Simulation summary

bare Ru(0001), surface Ru atom (bonded to 9 Ru, and to Mo of the adsorbate; level with the adsorbate-free surface's top heavy atom) beside the adsorbed product of the step MoO2Cl2 → MoO2Cl* + Cl*, coverage 0.99 per nm² by r²SCAN ΔSCF on r²SCAN+rVV10 geometries (remark: its lab check passed, but had no case like this; the product may have lower forms) -> ruthenium 3d5/2 electron binding energy below the Fermi level after calibration against a single experimental peak 279.74 eV, Ru 3d5/2 BE shift from the substrate signal -0.26 eV, initial-state contribution to the Ru 3d5/2 core-level shift relative to the substrate peak -0.26 eV, screening component of the substrate-referenced ruthenium 3d5/2 binding-energy shift 0.00 eV